Simulation summary

formula  symmetry  system  method  theoretical band gap Eg [eV]  measured
Zn2SiO4-III  Pnma  +3% [001]/[010] shear strain  r²SCAN  3.4  unstrained Zn2SiO4 (willemite, R-3): band gap 5.4 eV